First-principles data

HSE06+SOC predicts that holes in RbAuTe in Pmma has a S at carrier concentration 1e+18 cm⁻³ and T = 300 K of 517 uV/K, a S at carrier concentration 1e+19 cm⁻³ and T = 300 K of 324 uV/K, a S at carrier concentration 1e+20 cm⁻³ and T = 300 K of 155 uV/K and a S at carrier concentration 1e+21 cm⁻³ and T = 300 K of 29 uV/K. DFT-r2SCAN gives Y6S5 in C2/m a root-mean-square Fermi velocity of 0.40 ×10⁶ m/s, an electron–phonon coupling-weighted log-average phonon energy ħω_log of 17 meV, a λ-weighted rms phonon frequency √⟨ω²⟩ of 21 meV, a λ⟨ω²⟩ of 160 meV², an energy below which phonons contribute 50% of the EPC constant λ of 15 meV and a phonon cutoff energy of 39 meV. r2SCAN+rVV10 and PBEsol predicts that orthorhombic SrGdCuSe$_3$ in Pnma has a maximum polar-mode LO frequency ω$_{LO}$ of 204 1/cm. DFT-r2SCAN gives tetragonal LaCoIn$_5$ in P4/mmm an axial thermal expansivity (1/a)(da/dT) at room temperature of 18.5 ×10⁻⁶ K⁻¹, a b-axis CTE at room temperature of 18.5 ×10⁻⁶ K⁻¹ and a linear thermal expansion coefficient along the c axis at room temperature of 16.0 ×10⁻⁶ K⁻¹. r2SCAN+rVV10 and r2SCAN predicts that YMgScSe4 in Imma has a ν of the strongest IR band of 168 1/cm, an infrared intensity I$_{IR}$ of the strongest IR-active phonon of 454 km/mol, an infrared intensity sum of 2912 km/mol and a maximum polar-mode LO frequency ω$_{LO}$ of 312 1/cm. HSE06+SOC predicts that Y3SbO3 in C2/m has an undoped thermopower at 600 K with ∇T along the direction of best electrical conduction of 812 uV/K, an undoped thermopower at 900 K with ∇T along the direction of best electrical conduction of 570 uV/K, a Seebeck coefficient S of the undoped material at 600 K along the axis of second-highest conductivity of -26 uV/K, a Seebeck coefficient S of the undoped material at 900 K along the axis of second-highest conductivity of -59 uV/K, a thermoelectric power of the undoped crystal along its least conducting principal axis at 600 K of 40 uV/K and a thermoelectric power of the undoped crystal along its least conducting principal axis at 900 K of -53 uV/K. r2SCAN+U predicts that farringtonite-type cobaltous phosphate in P2$_1$/c (T = 600 K) has a phonon thermal conductivity along the a axis of 2.5 W/m·K, a lattice thermal conductivity along [010] of 1.6 W/m·K and a c-axis lattice thermal conductivity of 2.3 W/m·K. DFT-r2SCAN predicts that orthorhombic NaZnSiO3(OH) in P212121 (T = 300 K) has an upper cut-off frequency enclosing 50% of the integrated spectral thermal conductivity κ(ω) for 100 nm grains of 62 1/cm and an upper cut-off frequency enclosing 90% of the integrated spectral thermal conductivity κ(ω) for 100 nm grains of 131 1/cm.